Simulation summary

| Crystal | System | Theory | Remark | Principal ⁷³Ge hyperfine value (smallest in size) [MHz] | Principal ⁷³Ge hyperfine value (middle in size) [MHz] | Principal ⁷³Ge hyperfine value (largest in size) [MHz] |
|---|---|---|---|---|---|---|
| alpha-quartz SiO2 | Ge–Na complex (Ge_Si–Na_i), charge 0, spin 1/2, about C1 symmetry, nucleus: Ge with 4 O at 1.82 to 1.91 Å, part of the defect and with the most spin | HSE06 | this charge is never the stable one; the isotropic part lacks core polarization | -755 | -759 | -799 |